| Formula | Space group | Method | Result |
|---|---|---|---|
| BaAuF<sub>6</sub> | P-1 | r²SCAN | barium phonon band centre 91 cm^-1; gold phonon band centre 168 cm^-1; fluorine phonon band centre 281 cm^-1 |
| CuAu3 | Pm-3m | r²SCAN | copper phonon band centre 106 cm^-1; gold phonon band centre 92 cm^-1 |